First-principles data

[r2SCAN + spin-orbit coupling] La2Ti2O5Se2 in C2/m (remark: The undoped crystal's own electrons and holes change the coefficient by 10 μV/K or more up to 10¹⁸ per cm³ at 900 K, and the second set's often at heavier doping and lower temperature too. Those values hang on the gap, and on giving electrons and holes the same relaxation time. r2SCAN usually makes a gap too narrow. HSE06 gives these bands a gap of 1.50 eV): thermopower S (undoped, T = 600 K) = 210 μV/K, thermopower S (undoped, T = 900 K) = 144 μV/K
[r2SCAN + spin-orbit coupling] Sn2SeS3 in Pm (remark: The undoped crystal's own electrons and holes change the coefficient by 10 μV/K or more up to 10¹⁸ per cm³ at 900 K, and the second set's often at heavier doping and lower temperature too. Those values hang on the gap, and on giving electrons and holes the same relaxation time. r2SCAN usually makes a gap too narrow. HSE06 gives these bands a gap of 1.75 eV): intrinsic S(900 K) along the σ_max axis = -257 μV/K, Seebeck coefficient α without doping (second most conductive axis, T = 900 K) = -797 μV/K, thermopower S at 900 K (undoped, direction of third-highest electrical conductivity) = -167 μV/K
[HSE06 + spin-orbit coupling] Ag2InGaTe2Se2 in C2: thermopower S (undoped, T = 600 K) = -609 μV/K, thermopower S (undoped, T = 900 K) = -409 μV/K
[r2SCAN + spin-orbit coupling] orthorhombic palladium diselenide (remark: The undoped crystal's own electrons and holes change the coefficient by 10 μV/K or more up to 10²⁰ per cm³ at 300 K, up to 10²⁰ at 600 K and up to 10²⁰ at 900 K, and the second set's often at heavier doping and lower temperature too. Those values, of which some even have their sign reversed, hang on the overlap, and on giving electrons and holes the same relaxation time. r2SCAN can close a real gap. HSE06 gives these bands a gap of 0.57 eV): thermopower S (undoped, T = 300 K) = -42 μV/K, thermopower S (undoped, T = 600 K) = -37 μV/K, thermopower S (undoped, T = 900 K) = -26 μV/K